Computed values

tetragonal Mg2Sc2Zr (space group I4/mmm) was studied in PET-OMAD-S (machine-learned potential), where its formation energy equals -0.04 eV per atom.
rhombohedral CaLa2Ag2Al7 (space group R3m) was studied in DFT-PBEsol, where its formation energy equals -0.42 eV per atom.